* orthorhombic La2RhAl (No. 38): DFT (r2SCAN) theoretical band gap 0.00 eV
* rhombohedral TaV3Se8 (No. 166): hybrid DFT (HSE06) theoretical band gap 0.00 eV
* Sr(NH3)2Cl2 (C2/m): hybrid DFT (HSE06) theoretical band gap 6.39 eV
* rhombohedral NiPdPt2 (No. 166): DFT (r2SCAN) theoretical band gap 0.00 eV
* orthorhombic Ba2MnHfTe5 (No. 36): hybrid DFT (HSE06) theoretical band gap 0.80 eV
* tetragonal Li2CaGdF8 (No. 82): hybrid DFT (HSE06) theoretical band gap 0.00 eV
* Ba2InGeSe5 (Cmc21): hybrid DFT (HSE06) theoretical band gap 0.00 eV
* monoclinic C6H4N4O3Zn (No. 14): hybrid DFT (HSE06) theoretical band gap 4.22 eV